{"formula": "O-vacancy defect close to the Al₂O₃ (amorphous)/ZnO(11-20) heterointerface", "case": "1.7 Å into the amorphous Al2O3 from interface 1, total charge 0, reaction: the O vacancy + H2 → 2 H on its cations", "xc": "r2SCAN+rVV10", "remark": "one path at one site in one model; the products have a lower arrangement; not checked against measurements", "ΔEFS vs. neutral site + H₂(g) [eV]": -0.30}